DFT results

We ran DFT (PBEsol) on the (311) facet of L12 Pt3Mn (Pm-3m) (film 3.5 angstroms in thickness) and found that its density of electronic states g(E) within roughly 0.2 eV on either side of the Fermi level is 1.119 states/eV per atom, its near-EF spin polarization is 19.31 % and its largest local magnetic moment (spin contribution) is 4.069 μB.